Calculated properties

Within PBEsol, MgNd2Cu2 (P4/mbm) (remark: doubtful) is found to have an electronic DOS in a window of about ±0.2 eV centered on the Fermi energy of 2.975 states/eV per atom.

PbInNH2 (P-6m2) was studied in rev-vdW-DF2 (remark: doubtful), where its electronic DOS in a window of about ±0.2 eV centered on the Fermi energy equals 0.126 states/eV per atom.

Within r²SCAN+rVV10, Ir3Cu5 (Cmm2) is found to have an electronic DOS in a window of about ±0.2 eV centered on the Fermi energy of 0.661 states/eV per atom.

Within SCAN, NaAu2 (Fd-3m) is found to have an electronic DOS in a window of about ±0.2 eV centered on the Fermi energy of 0.223 states/eV per atom.

Within PBEsol, Ru3Ir (Pmm2) is found to have an electronic DOS in a window of about ±0.2 eV centered on the Fermi energy of 0.818 states/eV per atom.

Within LDA, Pd2NiCd (Pmm2) is found to have an electronic DOS in a window of about ±0.2 eV centered on the Fermi energy of 0.963 states/eV per atom, an average vF of 2.721 10⁵ m/s, a spin polarization near the Fermi level of -30.90 % and a largest atomic spin magnetic moment of 0.265 μ_B.

Within PBE, HfNbN2 (P4/mmm) (uniaxial strain ε = +2% along [100]) is found to have an electronic DOS in a window of about ±0.2 eV centered on the Fermi energy of 0.433 states/eV per atom.

Pb2ZrRuO6 (R3m) was studied in PBE, where its electronic DOS in a window of about ±0.2 eV centered on the Fermi energy equals 0.296 states/eV per atom and its spin polarization near the Fermi level equals -96.62 %.

Within LDA, PAs (R3m) (remark: doubtful: it relaxed to a cell whose proportions differ from the given one's by over 8%) is found to have an electronic DOS in a window of about ±0.2 eV centered on the Fermi energy of 0.085 states/eV per atom.

Within PBE, HfZrCN (R3m) (-2.4% biaxial strain in the (10-10) plane) is found to have an electronic DOS in a window of about ±0.2 eV centered on the Fermi energy of 0.235 states/eV per atom and an average vF of 8.706 10⁵ m/s.

Cs2HfTiBr6 (P-3m1) was studied in WC, where its electronic DOS in a window of about ±0.2 eV centered on the Fermi energy equals 0.326 states/eV per atom, its spin polarization near the Fermi level equals -20.08 % and its largest atomic spin magnetic moment equals 1.225 μ_B.

Within LAK, ordered Hf0.5Ti0.5S2 (I-4m2) (at p = 5 GPa) (remark: doubtful) is found to have an electronic DOS in a window of about ±0.2 eV centered on the Fermi energy of 0.041 states/eV per atom.

In experiments on unstrained Fe0.5Ni0.5 (alloy, Fm-3m), the ordered moment is 2.6 μB (for Fe, neutron diffraction and magnetometry). Within LDA, NiFe (Pmmn) (biaxially strained by -2% in the (001) plane) is found to have an electronic DOS in a window of about ±0.2 eV centered on the Fermi energy of 0.989 states/eV per atom, an average vF of 2.602 10⁵ m/s, a spin polarization near the Fermi level of -25.55 % and a largest atomic spin magnetic moment of 2.435 μ_B.

Within PBEsol, MnS (manganese(II) sulfide) (P4/nmm) (at p = 2 GPa) (remark: doubtful) is found to have an electronic DOS in a window of about ±0.2 eV centered on the Fermi energy of 0.696 states/eV per atom.

Within PBE, CoNi3Si4 (R3) (-1.5% biaxial strain in the (0001) plane) is found to have an electronic DOS in a window of about ±0.2 eV centered on the Fermi energy of 0.266 states/eV per atom.

Within r2SCAN, TiAl (titanium aluminide) (Pm-3m) (cell parameters taken from ScAl) is found to have an electronic DOS in a window of about ±0.2 eV centered on the Fermi energy of 1.193 states/eV per atom and an average vF of 2.786 10⁵ m/s.

CsCl-type MgLu was studied in WC, where its electronic DOS in a window of about ±0.2 eV centered on the Fermi energy equals 1.116 states/eV per atom and its average vF equals 3.611 10⁵ m/s.

Within SCAN, PdCoSi4 (R-3m) (at p = 1.5 GPa) is found to have an electronic DOS in a window of about ±0.2 eV centered on the Fermi energy of 0.170 states/eV per atom.

Hg2SbI (P3m1) (cell parameters taken from Hg2AsI) was studied in r2SCAN, where its electronic DOS in a window of about ±0.2 eV centered on the Fermi energy equals 0.355 states/eV per atom and its average vF equals 7.636 10⁵ m/s.

Within LDA, ordered Sn2.5Ge0.5C2 (R3m) is found to have an electronic DOS in a window of about ±0.2 eV centered on the Fermi energy of 0.141 states/eV per atom.

Within PBE+D3(BJ), AlSbP2Br2 (P2/m) (at 3 GPa) is found to have an electronic DOS in a window of about ±0.2 eV centered on the Fermi energy of 0.224 states/eV per atom.

ordered Ga0.25Al0.75Sb (Pmm2) was studied in LDA (remark: doubtful: the k-mesh, or the interpolation on it, may be too coarse), where its electronic DOS in a window of about ±0.2 eV centered on the Fermi energy equals 0.592 states/eV per atom.

ordered Ni2Ge0.5Si0.5 (P-6m2) was studied in WC, where its electronic DOS in a window of about ±0.2 eV centered on the Fermi energy equals 0.586 states/eV per atom.

TiV (P-6m2) was studied in MS2, where its electronic DOS in a window of about ±0.2 eV centered on the Fermi energy equals 1.636 states/eV per atom and its average vF equals 2.552 10⁵ m/s.